Compound & Space group & Functional & Result \\
\hline
Sc6IrSb2 & P-62m & DFT-r2SCAN & average interband contribution to Im(ε) in the 800–2500 nm range 29 \\
intermetallic SmZn$_{3}$ & Pnma, no. 62 & DFT-r2SCAN & incompressibility 75 GPa \\
intermetallic Y$_{6}$Sc$_{2}$Zn & P4$_{2}$/mnm, no. 136 & DFT-r2SCAN & highest spin moment in any atom-centred sphere 0.52 μ_B; mean spin splitting ⟨ΔE$_{s}$⟩ of the filled bands (topmost 1 eV) 0.022 eV; average spin splitting in the lowest 1 eV of unoccupied states 0.026 eV; energy difference E$_{non}$-AM − E$_{AM}$ between the most stable non-altermagnetic and altermagnetic orders 15 meV per magnetic atom \\
lanthanum gold gallium germanide La$_{2}$Au$_{3}$Ga$_{4}$Ge & P-4m2, no. 115 & DFT-r2SCAN & plasma frequency 4.29 eV; rms electron group velocity at E$_{F}$ 6.38 ×10⁵ m/s; λ × ρ$_{0}$ 18.0 ×10⁻¹⁶ Ω m²; minimum plasma frequency 2.91 eV; max. plasma freq. 4.84 eV; product of resistivity and electron mean free path along the most favourable axis 14.6 ×10⁻¹⁶ Ω m² \\